DFT results

* K₃Ir₂O₆ [R3̄], neutral Ir vacancy (site 1 of 3), 44-atom cell: PBEsol+SOC (remark: doubtful: the moment doesn't fit the electron count, so bands are partly filled on this k-mesh) total spin magnetic moment of the cell 1.362 μB, largest local spin magnetic moment μ_spin 0.853 μB, maximum absolute site-resolved orbital moment m_orb 0.157 μB
* Mg₃MnN₃ [Cmcm], neutral N vacancy (5-fold site), 28-atom cell: BEEF-vdW total spin magnetic moment of the cell 1 μB, largest local spin magnetic moment μ_spin 2.922 μB
* CsScMnBr₆ [P312], Br-site Cl, 5.56% Cl: r²SCAN total spin magnetic moment of the cell 15 μB, largest local spin magnetic moment μ_spin 4.608 μB
* Rh2O3(II)-type aluminum(III) oxide, Al-site Se, 1 in 16: r²SCAN+rVV10 total spin magnetic moment of the cell 1 μB, largest local spin magnetic moment μ_spin 0.307 μB
* CaC₂N₂S₂ [C2/c], Ca-site Y, 25% Y: DFT-LDA (remark: doubtful) total spin magnetic moment of the cell 0.333 μB, largest local spin magnetic moment μ_spin 0.142 μB
* strontium dithionate, S-site Cl in a sheet, 25% Cl: WC total spin magnetic moment of the cell 1 μB, largest local spin magnetic moment μ_spin 0.214 μB
* magnesium boronitride [P4/mmm], B-site Fe, 1 in 8: TASK total spin magnetic moment of the cell 1 μB, largest local spin magnetic moment μ_spin 2.762 μB
* trigermanium tetranitride [P31c], Ge-site Zn (site 1 of 2), 1 in 12: r²SCAN+rVV10 total spin magnetic moment of the cell 2 μB, largest local spin magnetic moment μ_spin 0.522 μB
* CZSiS [Pmn2₁], S-site As (site 1 of 3), 1 in 16: r²SCAN+D3(BJ)-ATM total spin magnetic moment of the cell 0.981 μB, largest local spin magnetic moment μ_spin 0.177 μB
* FrCoF₃ [P6₃/mmc], neutral Fr vacancy, 30-atom cell: r²SCAN total spin magnetic moment of the cell 19 μB, largest local spin magnetic moment μ_spin 2.783 μB
* chalcopyrite zinc germanium diarsenide [I4̄2d], Zn-site Ti, 1 in 8: r²SCAN+rVV10 total spin magnetic moment of the cell 2 μB, largest local spin magnetic moment μ_spin 1.266 μB
* LaHCl₂ [R3m], neutral La self-interstitial, 28-atom cell: DFT-LDA total spin magnetic moment of the cell 3.002 μB, largest local spin magnetic moment μ_spin 0.638 μB
* wolframite indium orthoniobate, In-site Ni, 1 in 4: vdW-DF2 total spin magnetic moment of the cell 0.999 μB, largest local spin magnetic moment μ_spin 0.846 μB
* Co₂NiCu₃Al₆ [P1], Cu-site Li (site 2 of 3), 1 in 9: HSE12 (remark: doubtful) total spin magnetic moment of the cell 7.592 μB
* L12 Fe3Pt [Pm-3m], Ni substituting for Fe, 1 in 24: r²SCAN (remark: doubtful) total spin magnetic moment of the cell 72.09 μB
* strontium tin oxide [P2₁/m], neutral Sr vacancy, 30-atom cell: GGA-PBEsol total spin magnetic moment of the cell 2 μB, largest local spin magnetic moment μ_spin 0.395 μB
* ordered In₀.₁₂₅Ga₀.₇₅Al₀.₁₂₅N [F4̄3m], neutral N vacancy (next to 3 Ga and 1 In), 32-atom cell: r²SCAN (remark: doubtful: the moment doesn't fit the electron count, so bands are partly filled on this k-mesh) total spin magnetic moment of the cell 0.888 μB, largest local spin magnetic moment μ_spin 0.111 μB
* UCoGa₅ [P4/mmm], neutral Co self-interstitial, 28-atom cell: rVV10 (remark: doubtful) total spin magnetic moment of the cell 6.707 μB
* La₃NiInSbS₆ [P1], middle pair: r²SCAN (remark: not the ground state) total spin magnetic moment of the cell 4 μB, largest local spin magnetic moment μ_spin 1.355 μB
* Ta2O5 [Pmmn], Al substituting for Ta, 25% Al: DFT-LDA total spin magnetic moment of the cell 1.987 μB, largest local spin magnetic moment μ_spin 0.832 μB
* β′-lithium nickel phosphate, P-site Ge, 1 in 6: LDA+U (remark: doubtful: the moment doesn't fit the electron count, so bands are partly filled on this k-mesh) total spin magnetic moment of the cell 12.5 μB, largest local spin magnetic moment μ_spin 1.755 μB
* CsPSSe₂ [Immm], Se-site Bi, 1 in 16: DFT-LDA total spin magnetic moment of the cell 1 μB, largest local spin magnetic moment μ_spin 0.802 μB
* Cd₂Zn₅Te₇ [R3m], Cd-site Sb (site 1 of 2), 1 in 6: r²SCAN (remark: doubtful: the moment doesn't fit the electron count, so bands are partly filled on this k-mesh) total spin magnetic moment of the cell 0.556 μB, largest local spin magnetic moment μ_spin 0.193 μB
* RaAg₂SnS₄ [I222], neutral Sn vacancy, 32-atom cell: r²SCAN (remark: doubtful: the moment doesn't fit the electron count, so bands are partly filled on this k-mesh) total spin magnetic moment of the cell 2.684 μB, largest local spin magnetic moment μ_spin 0.385 μB